Crystal; Symmetry; Method; Shortest distance from Ge to another atom [Å]
Ge; C2/m; DFT-PBEsol; 2.876